First-principles data

Q: What does HSE06 on r2SCAN geometries give for an O atom (bonded to 2 In, 1 Ga and 1 Zn; 3.33 Å from the defect) at interstitial H (charge -1; as H on metal; nearest metals In at 1.8 Å, Ga at 2.5 Å, Zn at 2.7 Å, In at 3.0 Å and Ga at 3.1 Å) in amorphous In-Ga-Zn oxide (In:Ga:Zn = 3:2:1) (remark: such values missed their lab check; a learned potential made the glass; usually not the lowest form at this charge)?
A: The C_Q (e²qQ/h) of ¹⁷O is 3.24 MHz.

Q: What does r2SCAN+rVV10 give for a single W adatom on Al(111) with Pt in a quarter of its top layer (remark: this method missed its lab check on metal adatoms; the added element's arrangement is assumed; one such structure, met by chance)?
A: The adsorption energy relative to the gas-phase atom after incorporation into or restructuring of the surface is -7.856 eV.

Task: estimate the r2SCAN+rVV10 result for the etch step (*Ge)(*GeH)GeF2 + H2O(g) → (*GeH)GeF2(OH) + *GeH (H2O breaking the Ge-Ge back bond; once the site has reacted with 1 HF) on Ge(110) with a single hydrogen atom chemisorbed on each first-layer germanium atom (1.36 nm² cell) (remark: the saddle covers only part of the step; so low a frequency is only rough).
Answer: transition-state imaginary frequency ν‡ (lower limit) 107 cm-1

Q: What does LDA give for wurtzite ZnS with Ca on 33.3% of the cation sites (stress-free, one quasi-random Zn32Ca16S48 cell) (remark: not checked against measurements)?
A: The kt² is 11.6 %.

Q: What does r2SCAN ΔSCF on r2SCAN+rVV10 geometries give for a Cl atom (in ClH2Si; bonded to Si) of reacted SiH2Cl2 (split into ClH2Si (on N) and Cl (on Si)) on beta-Si3N4 (10-10) (clean surface) (coverage 0.76 per nm²) (remark: not checked against measurements; other products may be lower)?
A: The chemical shift ΔE_b of the chlorine 2p3/2 binding energy relative to chlorine bonded to silicon in SiH2Cl2 vapour is -1.02 eV, the Cl 2p3/2 CLS in the initial-state approximation, relative to Cl bonded to Si in isolated SiH2Cl2 molecules is 0.20 eV and the final-state component ΔE_final of the Cl 2p3/2 shift from Cl bonded to Si in SiH2Cl2 gas is -1.22 eV.

Q: What does r2SCAN+rVV10 give for the reaction GaCl3(g) → GaCl2* + Cl* (dissociative adsorption; GaCl2 goes to the P atom and Cl to the In atom) at two bonded surface atoms (bare In and bare P) on clean InP(111)A-2×2 (1.80 nm² cell) (remark: this method missed its lab check on barriers)?
A: The ΔE‡ (from the adsorbed state) is 0.13 eV and the ΔE‡ measured from the infinitely separated reactants is -2.06 eV.

Q: What does r2SCAN give for S on O's site in monoclinic ZrO2 [P21/c] (charge +2, at a 3-fold site of O, C1 symmetry)?
A: The S–O bond length at the defect is 1.701 Å and the total magnetic moment (spin contribution) is 0 Bohr magnetons.

Task: estimate the PBEsol result for TiO2 in the anatase structure with 1 Ti vacancy accompanying 4 Ti-site V per 16 formula units (lowest arrangement found, stress-free, space group C2, the ideal anatase cell's axes a ≤ b) (remark: not checked against measurements).
Answer: cell parameter a 3.765 Å, lattice parameter b 3.765 Å, unit-cell dimension c 9.405 Å, formula unit volume V_fu 33.33 Å^3 and maximum lattice angle deviation from 90° 0.4 degrees